Calculated properties

With r²SCAN on HSE06 geometries, we obtain for substitutional N on the O site in bixbyite Y2O3 (charge +2, spin 1/2, about C1 symmetry, nucleus: O with 4 Y at 2.19 to 2.35 Å, 4.61 Å from the atom with the most spin) (remark: in a test radical the isotropic part was over 25% off the all-electron value) an isotropic hyperfine parameter a for ¹⁷O of -2.84 MHz and a ¹⁷O anisotropic HFCC A_aniso (A∥ = A_iso + 2A_aniso) of -1.55 MHz. Calculations on Cu at an interstitial site in low quartz (SiO2) (charge +2, spin 1/2, about C1 symmetry, nucleus: O with 2 Si at 1.65 to 1.67 Å and 1 Cu at 2.26 Å, 2.26 Å from the atom with the most spin) with hybrid DFT (HSE06) yield an isotropic hyperfine parameter a for ¹⁷O of -19.3 MHz, a ¹⁷O anisotropic HFCC A_aniso (A∥ = A_iso + 2A_aniso) of -6.56 MHz, a N↑ − N↓ in the atom's Voronoi cell of 0.032 electrons, a s-orbital spin population in the atom's PAW sphere of 0.002 electrons and a PAW-sphere p spin population of the atom of 0.029 electrons.